Calculated properties

Q: What does transition-state theory on optB88-vdW//r2SCAN+rVV10 give for the reaction O-H* + Hf(NMe2)4 → O-Hf(NMe2)3* + HNMe2 (Hf(NMe2)4 = tetrakis(dimethylamido)hafnium) at a full inhibitor layer of octylphosphonic acid (bound by OctPO3H2 + OH* → PC8H17O3* + H* + H2O; 5.0 per nm²) on amorphous HfO₂ surface with an OH density of 6.7 nm⁻² (1.19 nm² supercell, gas pressure 10 Pa) (remark: not checked against measurements; from a constrained structure, not a true saddle; one patch of a glass that a learned potential made; the reference layer relaxed to a lower form; with estimated vibrations)?
A: The base-10 logarithm of the unimolecular rate constant from the adsorbed state in s⁻¹ at 250 °C is -147.2.